Simulation summary

Formula  Symmetry  System  Theory  Remark  Substitution energy E_sub [eV]
Mo3Ir  Pm-3n  Bi substituting for Mo, 1 in 24  PET-OMat-S (machine-learned potential)  -  2.4
ScNi2B  P3212  Co substituting for Ni, 1 in 18  GGA-PBEsol  -  0.2
wurtzite-stannite copper zinc tin sulfide  -  point defect Ga_Zn, sublattice concentration 1/4  rev-vdW-DF2  doubtful: it includes the strain energy of another functional's geometry  0.6
SnIr  #164  point defect Ta_Sn, sublattice concentration 1/18  PET-OMAD-S (machine-learned potential)  -  -0.1
Ru4SrSb12  #204  point defect Bi_Sb, sublattice concentration 1/24  MACE-MPA-0 (machine-learned potential)  -  0.4
Cu2GeS3  Imm2  B substituting for Ge, 1 in 5  DFT-LDA  doubtful: it includes the strain energy of another functional's geometry  -0.2
tantalum(V) oxide (Ta2O5)  #65  point defect S_O (site 3 of 3), sublattice concentration 1/30  r²SCAN  -  4.1
Al2CuIrRu2  #123  point defect Mo_Ru, sublattice concentration 1/8  r2SCAN-L  doubtful: it includes the strain energy of another functional's geometry  0.4
zinc silicate-II  -  point defect Mo_Zn, sublattice concentration 1/16  GGA-PBEsol  -  4.2
beta-selenium(IV) oxide  -  point defect Cd_Se (site 1 of 2), sublattice concentration 1/16  DFT-LDA  -  -0.4
LaAlGe  P63/mmc  Hf substituting for La (site 1 of 2), 1 in 12  vdW-DF3-opt2  -  2.1
pentatitanium trisilicide (Ti5Si3)  #193  point defect Ni_Ti (15-fold site), sublattice concentration 1/20  GGA-PBEsol  -  1.4
NiPt2HfSi4  #6  point defect Au_Pt (9-fold site), sublattice concentration 1/8  GGA-PBEsol  -  1.4
Rh3Ca4H12  #229  point defect F_H (1-fold site), sublattice concentration 1/24  r²SCAN  -  -3.7
Hf3RhCu2Al3  P31m  Ag substituting for Rh, 1 in 6  r2SCAN+rVV10  -  2.1
AlPdZr2  #123  point defect Ta_Zr, sublattice concentration 1/16  GGA-PBEsol  -  0.7
Pt9Sn2Sb  P4/mmm  Al substituting for Pt (site 2 of 4), 1 in 18  r²SCAN  -  -0.8
protactinium diphosphide (PaP2)  #129  point defect W_Pa, sublattice concentration 1/8  GGA-PBEsol  -  3.6
hcp aluminum  #194  point defect Pb_Al, sublattice concentration 1/48  GGA-PBEsol  doubtful  1.4
TaVW4Mo2  P-4m2  Nb substituting for Ta, 1 in 4  DFT-LDA  doubtful: it includes the strain energy of another functional's geometry  0.2
SrCaGe  P31m  La substituting for Sr, 1 in 9  SevenNet-l3i5 (machine-learned potential)  -  -0.2
copper(I) tetracyanoborate (CuBC4N4)  #215  point defect Cd_Cu, sublattice concentration 1/4  r²SCAN  -  2.3
alpha-molybdenum diboride  #191  point defect N_B, sublattice concentration 1/16  r2SCAN+SOC  -  2.0
Sc6YN7  #71  point defect As_N (site 4 of 4), sublattice concentration 1/14  MACE-MPA-0 (machine-learned potential)  -  3.7
AlGa5P2As4  #25  point defect Ge_Ga (site 4 of 5), sublattice concentration 1/10  PET-OMAD-S+D3(BJ) (machine-learned potential)  -  0.9
Al2In5As7  #119  point defect Ti_In (site 3 of 3), sublattice concentration 1/10  GGA-PBEsol  -  0.4
selenium monosulfide (SeS)  #19  point defect Te_Se (site 2 of 2), sublattice concentration 1/16  vdW-DF2  doubtful: it includes the strain energy of another functional's geometry  0.0
Ga4HgP4Se  #8  point defect Sn_P (site 1 of 4), sublattice concentration 1/12  GGA-PBEsol  -  1.6
LaY2Ir7Cu2  C2/m  Sc substituting for Y, 1 in 6  GGA-PBEsol  -  0.2
InGeTe  R-3m  Pb substituting for In, 1 in 8  vdW-DF2  -  0.7
Mo2Cu3O9  #2  point defect H_O (site 3 of 9), sublattice concentration 1/18  HSE  doubtful: it includes the strain energy of another functional's geometry  3.9
Ru3HfSc2  #164  point defect Ni_Ru (next to 1 Hf and 7 Sc), sublattice concentration 1/18  HSE  doubtful: it includes the strain energy of another functional's geometry  0.0